PBEsol+D3(BJ) run on LiCdInSe3 (Cm), +3% biaxial strain in the (010) plane finished: computed min. direct gap = 0.920 eV
rSCAN run on In2Al6As7P (P3m1) finished: computed min. direct gap = 1.429 eV
rev-vdW-DF2 run on CoCl3 (R-3, #148) (remark: doubtful: two programs disagree under rev-vdW-DF2) finished: computed min. direct gap = 1.115 eV
evGW0@PBEsol run on ZrPt2Se6 (C2/m), -2.4% biaxial strain in the (001) plane finished: computed min. direct gap = 1.153 eV
r2SCAN run on W3MoO12 (Pmmm, #47), +0.8% biaxial strain in the (010) plane finished: computed min. direct gap = 0.688 eV
RS-DDH run on C28H22O2S4 (P21/c), at 1.5 GPa finished: computed min. direct gap = 2.081 eV
revM06 run on ScAgCr2O8 (I-4m2, #119), at 12 GPa finished: computed min. direct gap = 3.175 eV
HSE06 run on Mg2Cd2Zn3S7 (Cm, #8) finished: computed min. direct gap = 3.141 eV